Calculated properties

compound; symmetry; method; bandgap pressure coefficient α_P [meV/GPa]; calculated ∂E_g/∂(ln V) [eV]; calculated rate of change of the minimum vertical gap with the natural logarithm of volume [eV]; B [GPa]
TiSe2O5; C2/c, No. 15; r²SCAN+U+rVV10; -21.3; 0.73; 0.61; 34.3